Relaxed structures from a DFT study of the aqueous cleavage of the Si-O bond of Si(OH)3-OHf(OH)3 (a cluster model of a silicate of Hf) by HF2⁻; 3 further explicit waters

They can include metastable forms and fragments. Learned potentials proposed many of the starting structures.

The reactants' complex (2 F, 13 H, 1 Hf, 10 O and 1 Si atoms, charge -1, singlet), relaxed in B3LYP-D4 in a continuum of water:
27
pbc="F F F"
O 2.523 1.892 -0.093
Hf 0.408 1.411 0.517
O 0.729 1.85 2.447
O -0.157 3.269 0.019
O -1.356 0.461 0.646
Si -2.503 -0.666 0.528
O -2.026 -2.087 1.209
O -2.936 -0.873 -1.042
O -3.852 -0.292 1.39
F -0.747 -1.301 -2.379
F 3.836 -0.144 0.162
O 0.166 -2.649 -0.386
O 0.382 0.806 -1.668
O 1.427 -0.583 0.783
H 2.927 2.664 0.333
H 0.953 1.243 3.165
H -0.327 3.647 -0.854
H -1.243 -2.482 0.764
H -2.163 -1.028 -1.653
H -4.26 0.573 1.242
H 3.185 1.089 -0.005
H -0.145 -2.24 -1.245
H 0.615 -3.477 -0.612
H -0.062 -0.058 -1.987
H 1.189 0.927 -2.19
H 1.026 -1.384 0.352
H 2.412 -0.567 0.558
